Computed values

r²SCAN run on O vacancy with added H near the interface of SiO2 on 4H-SiC(11-20), at a depth of 0.6 Å in amorphous SiO2 from interface 1 (remark: one site in one model; shallow levels aren't counted; the passivant doesn't stay bonded at the defect) finished: equilibrium defect charge at E_F − E_V = 0, referenced to the 4H-SiC valence band = 1 e, thermodynamically stable charge state with the Fermi level at the 4H-SiC CBM = -1 e